DFT results

When NbWMo2S8 in Cm is calculated with GFN1-xTB (tight binding), the DOS within ~0.4 eV of EF is 0.321 states/eV per atom.
We ran PBEsol on ordered Hg0.25Cd0.75S0.5Se0.5 in P3m1 (+1% biaxial strain in the (0001) plane) and found that its energy relative to the unstrained structure is 1.268 meV per atom and its average of the two in-plane principal stresses (tension taken as positive) is 0.879 GPa.
We ran HSE06@PBE on Hg2ClI in I4mm (+2% uniaxial strain along [110]) and found that its calculated Eg^dir is 3.401 eV.
We ran LDA on MoTa3Co8 in P3m1 and found that its calculated band gap is 0.0 eV.